quartz (SiO₂) (P3₂21), complex of a S atom occupying an O lattice site and a Mg atom occupying a Si lattice site, charge +2, C1 symmetry, local vibrational mode: the only one, mainly a stretch of O-S, in a phonon gap
functional: HSE06 at r²SCAN's lattice
remark: its lab check passed, but had no case like this; may lie within the host's longitudinal optical band
ν_harm: 937 cm⁻¹